DFT results

According to HSE06+rVV10 on r2SCAN+rVV10 geometries, Nb single atom on free-standing 1L 1T-PtSe2 with one V_Pt (remark: not checked against measurements; may not be converged; a trap on the path costs more to leave; from below, a trap on the path costs more to leave) has a permeation barrier through the sheet from the upper side, relative to the adsorption site where the atom lands of 0.52 eV and an energy barrier for penetration through the sheet from below, measured from the landing site of 4.40 eV.

According to r²SCAN, an O atom (bonded to 1 Ga and 2 Zn at 1.82 to 1.95 Å) in a-GaZnO (Ga:Zn = 1:2) (defect-free, quenched sample 3) (remark: such values missed their lab check; a learned potential made the glass) has a ¹⁷O C_Q of 5.43 MHz and an EFG asymmetry parameter η of 0.42.

According to RPBE ΔSCF on r2SCAN+rVV10 geometries, an N atom (bonded to C and Mo) of intact adsorbed Mo(NtBu)2(NMe2)2 on O-precovered Ru(0001) (0.25 ML, hcp sites, 2×2) (coverage 0.57 per nm²) (remark: its lab check passed, but had no case like this) has an EB(N 1s) (EF = 0, calibrated to one experimental line) of 397.14 eV.

According to r2SCAN on r2SCAN+rVV10 geometries, a C atom (in C3H9Si; bonded to 3 H and Si; one of 3 alike) of reacted SiMe3Cl (split into C3H9Si (on O) and Cl (on La)) on hydroxylated (0001) slab of hexagonal La2O3 (OH coverage: 10.0 nm⁻²) (coverage 0.83 per nm²) (remark: one of several forms of this termination; the surface is metastable, as it has a lower form; other products may be lower; a little less sure, as it converged slowly) has a Bader charge on core-ionised C, counting the hole's positive charge of -1.39 e and a ΔN_Bader of the adsorbate (core-hole state minus ground state, overestimates charge transfer) of 0.11.

According to RPBE//rev-vdW-DF2, CH2OH adsorbed on a (110) molybdenum surface already carrying 2.3 ethylcyclopentadienyl ligands per square nanometer (1.75 nm² cell) (remark: the same calculation in rev-vdW-DF2 missed its lab check on clean surfaces) has a formation energy w.r.t. CH4(g) + H2O(g) + H2(g) of 2.08 eV.

According to PBE0-D3(BJ)//ωB97X-D3(BJ), gaseous ScCl2(NMe2) (name: dichloro(dimethylamido)scandium) (remark: not checked against measurements) has an IE_v of 8.74 eV, an adiabatic IE of 8.12 eV, a vertical EA of 0.89 eV, an adiabatic EA of 1.12 eV and an E(neutral) − E(anion) at the anion's equilibrium geometry of 1.32 eV.

At the LAK with a full core hole on r2SCAN geometries level, an O atom (neighbours Ga at 1.87 Å (which has 4 O), Zn at 2.09 Å (4 O), In at 2.15 Å (5 O), In at 2.27 Å (6 O); 2.25 Å from the defect) at an O vacancy (charge +2; the missing O was bonded to 2 In, 1 Ga and 1 Zn; nearest metals In at 2.0 Å, Zn at 2.1 Å, Ga at 2.3 Å, In at 2.8 Å and In at 2.8 Å) in InGaZnO4 quenched into the amorphous state at 3 K ps⁻¹ (1 eV broadening, energy scale calibrated to ZnO's measured peak) (remark: not checked against measurements; a learned potential made the glass; includes a lasting rearrangement of the glass) shows an O K-edge absorption intensity at the top of peak 1 of 2 (as a cross section) of 1.01 Mb and a σ_abs at O K-edge peak 2 of 2 of 0.90 Mb.

According to r2SCAN molecular dynamics, one impact of a neutral 5 eV H atom on bare monoclinic HfO2(-111) (incident along the normal, on a line that passes 0.80 Å from O 1.2 Å below the top and 1.59 Å from Hf 1.2 Å below the top, slab at 0 K, depths below the host's highest atom, negative above it) (remark: one trajectory, not a mean) has a projectile nearest-neighbour distance after 14.6 fs of 1.35 Å, a projectile nearest-neighbour distance after 17.1 fs of 1.46 Å, a projectile nearest-neighbour distance after 31.1 fs of 1.40 Å, a projectile nearest-neighbour distance after 46.7 fs of 0.91 Å, a projectile nearest-neighbour distance after 87.5 fs of 1.46 Å and a projectile nearest-neighbour distance after 152.1 fs of 2.08 Å.

At the r2SCAN ΔSCF on HSE06 geometries level, a Ga atom (bonded to 1 O at 1.82 Å and 2 As at 2.37 to 2.38 Å; 0.0 Å from the defect's centre; 0.9 Å into the GaAs from the interface) at a Ga dangling bond (backed by two As and one O) (charge +1; 0.9 Å into the GaAs from the interface) in a stack of Al2O3 on Ga-terminated GaAs(001) (remark: atoms' shifts narrowly missed their lab check; one small model of the interface) shows a defect-induced shift in the Ga 2p binding energy of the same atom of 0.96 eV.

At the DD-RSH-CAM level, interstitial Ar in HfZrO4 (P-1) (an ordered alloy) (remark: the carriers may be the host's own; a lower state may be missing; this method missed its lab check) shows an E(0/2+) - E_VBM of 2.41 eV and an E_CBM - E(0/2+) of 4.12 eV.

According to r2SCAN+rVV10 on r2SCAN geometries, the recoil ejection of F from the surface of fluorinated rutile SnO2(110), with 4.7 terminal F and 4.7 bridging F per nm² (kick along the outward normal to the F atom, which has 1 F-Sn bond to the surface and is outermost, 1.29 nm² cell at 0 K) (remark: not checked against measurements; not converged with the k-mesh) has a neutral F removal energy at frozen geometry of 4.43 eV.

At the HISS level, Tc replacing Ge in rutile GeO2 (net spin 3 μB at charge 0 and 2 μB at charge -1) (remark: such values missed their lab check) shows a classical (Franck-Condon) emission energy for radiative electron capture at charge 0 of 0.20 eV, a Franck-Condon photoionization energy for electron release from charge -1 of 1.72 eV, a vertical transition energy for radiative hole capture, initial charge state -1 of 3.32 eV and a vertical absorption energy for exciting a valence band electron to the defect at charge 0 of 4.84 eV.

According to r2SCAN on HSE06 geometries, a Hf–B defect pair (Hf_Al–B_Al) in wurtzite AlN (P63mc, no. 186) (charge 0, spin 1/2, about C1 symmetry, nucleus: N with 1 B at 1.58 Å, 2 Al at 1.94 to 1.95 Å and 1 Hf at 2.09 Å, 2.09 Å from the atom with the most spin) (remark: in a test radical the isotropic part was over 25% off the all-electron value) has a ¹⁴N isotropic hyperfine coupling constant of 22.9 MHz and a nitrogen-14 anisotropic hyperfine parameter (A∥ − a)/2 of 1.77 MHz.

According to LAK on r2SCAN geometries, an O atom (neighbours Ga at 1.87 Å (which has 3 O), Ga at 1.88 Å (4 O), In at 2.08 Å (4 O); 3.0 Å from the defect) at an O vacancy holding one H (charge 0; as H on metal; the missing O was bonded to 2 Ga and 1 Zn; nearest metals Ga at 1.5 Å, Zn at 2.0 Å, In at 3.0 Å, Zn at 3.2 Å and Zn at 3.3 Å) in amorphous In-Ga-Zn oxide (In:Ga:Zn = 1:1:2) (remark: not checked against measurements; a learned potential made the glass; this form is never the stable one in HSE06) has an A_iso(¹⁷O) of -85.0 MHz, a smallest-magnitude principal value of the ¹⁷O hyperfine tensor of -76.0 MHz, an intermediate-magnitude ¹⁷O A-tensor principal component of -77.0 MHz and a ¹⁷O hyperfine tensor eigenvalue of greatest magnitude of -103 MHz.

At the r²SCAN level, vacant N site near the boundary between Al2O3 and Al0.25Ga0.75N(0001) (3.5 Å into the Al0.25Ga0.75N from interface 2, the N face, (000-1), of Al0.25Ga0.75N against Al2O3, at a site bonded to 4 Ga) (remark: one site in one model; not converged with the cell's size; the same calculation in HSE06 missed its lab check) shows an effective correlation energy U_eff at charge state +2 of -0.24 eV.

At the r²SCAN level, Ga migration by the vacancy mechanism in Mo2C (Pbcn) (on Mo's site, paired with a vacancy of Mo, axes a < c < b) (remark: not checked against measurements; activation energies built on it missed their lab check) shows an Em in the (010) plane of 2.99 eV, an upper bound on the barrier to 3D long-range migration, Em of 3.10 eV and a maximum saddle-point energy of the dopant-moving jumps, with the lowest dopant–vacancy pair as zero of 0.78 eV.

According to PBEsol ΔSCF on r2SCAN+rVV10 geometries, an F atom (bonded to C; 1.7 Å above the adsorbate-free surface's top heavy atom; one of 3 alike) of intact adsorbed hexafluoroacetylacetone (enol) on β-Si3N4(0001) surface with 6.0 NH2 and 6.0 NH groups per nm² (coverage 0.67 per nm²) (remark: not checked against measurements; at best metastable, as a reacted form is lower) has a core-level F 1s binding-energy shift relative to F bonded to C in gaseous Hhfac, a mean over 3 such atoms of -2.78 eV.

At the DD-PBE0 on HSE06 geometries level, Au on Mg's site in MgO (Fm-3m) (charge +2, spin 1/2, about D4h symmetry) shows a total spin population on the Au atoms of 0.39 electrons, a total spin population on the Mg atoms of 0.00 electrons and a total spin population on the O atoms of 0.60 electrons.

At the TASK level, oxygen vacancy with incorporated fluorine near the interface between amorphous ZrO2 and the amorphous Al2O3 beneath it (5.2 Å into the amorphous Al2O3 from interface 1) (remark: one site in one model; one charge is only metastable; the glass itself may hold the carrier; a nearby site is lower; a lower state of another sort isn't counted; the same calculation in HSE06 missed its lab check) shows a +2/+1 trap level above the valence band edge of amorphous ZrO2 of -0.85 eV.

According to rev-vdW-DF2//r2SCAN+rVV10, the reaction HfCl4 → HfCl3* + Cl* (dissociative adsorption) on bare Si(100) surface with buckled (asymmetric) dimers ordered p(2×2) (1.18 nm² cell) (remark: not checked against measurements; a more strongly bound state lies off this path) has an energy of adsorption before reaction, with negative values for bound states of -1.13 eV.

According to r2SCAN+rVV10, a single Co adatom on Al(111) with both in-plane lattice constants reduced by 3% (remark: not checked against measurements; the adatom is metastable, as it's lower once it enters or rearranges the surface; functionals disagree on its spin) has a minimum activation energy for surface diffusion by hopping of 0.124 eV.

According to HISS, missing O atom with 2 H atoms added, near the boundary of amorphous SiO2 on amorphous InGaZnO4 (3.1 Å into the amorphous InGaZnO4 from interface 2) (remark: one site in one model; a lower structure may be missing; the passivant doesn't stay bonded at the defect; an unsure charge correction; not checked against measurements) has a reaction energy for defect passivation using H2 molecules as source or sink of atoms, Fermi level at the middle of the amorphous InGaZnO4 band gap (exothermic negative) of -3.26 eV.

At the LAK on r2SCAN geometries level, an O atom (bonded to 3 In and 1 Ga; 2.63 Å from the defect) at interstitial H (charge -1; as H on metal; nearest metals Ga at 1.7 Å, In at 2.2 Å, In at 2.8 Å, Ga at 2.9 Å and Ga at 3.1 Å) in a-InGaO (In:Ga = 2:1) (remark: such values missed their lab check; a learned potential made the glass; the structure isn't a minimum in HSE06; usually not the lowest form at this charge) shows a ¹⁷O C_Q of 2.86 MHz.

According to rev-vdW-DF2, the surface reaction COH_ads → CO_ads + H_ads on C54-type TiSi2(131) terminated by both Si and Ti atoms (axis convention a < b < c) (remark: this method missed its lab check) has a forward activation barrier from the adsorbed reactant of 0.64 eV.